Simulation summary

Within a mean-field microkinetic model on optB88-vdW//rev-vdW-DF2 (worse than guessing on published processes), Rh thermal ALD on Rh(111) with RhH(CO)$_{4}$ as the precursor and N$_{2}$O as the co-reactant (doses: 10 Pa for 2 s then 100 Pa for 10 s, with 5 s purges) (remark: this model missed its lab check; the model has no sink for the precursor's carbon, so any that stays limits growth; unlimited, CVD-like growth from an endless supply of gas) is found to have a net Rh atom uptake per ALD cycle at 100 °C of 26 atoms/nm², a net Rh atom uptake per ALD cycle at 200 °C of 16000 atoms/nm², a net Rh atom uptake per ALD cycle at 300 °C of 150000 atoms/nm² and a net Rh atom uptake per ALD cycle at 400 °C of 140000 atoms/nm².
Within a mean-field microkinetic model on rev-vdW-DF2 (worse than guessing on published processes), thermal ALD of RhSi on Si-terminated MnP-type RhSi(011) (axes b < a < c) from RhF6, then SiH2Cl2 (doses: 10 Pa for 2 s then 100 Pa for 10 s, with 5 s purges) (remark: this model missed its lab check; some by-products' volatility is assumed; saturation is unsure, as dense layers rebuild the surface; no growth of RhSi, with solid RhF3 favoured; that may be false, as this functional puts deposition too far uphill) is found to have a net Rh atom uptake per ALD cycle at 100 °C of 0.00 atoms/nm², a net Si atom uptake per ALD cycle at 100 °C of 0.00 atoms/nm², a net Rh atom uptake per ALD cycle at 300 °C of 0.00 atoms/nm² and a net Si atom uptake per ALD cycle at 300 °C of 0.00 atoms/nm².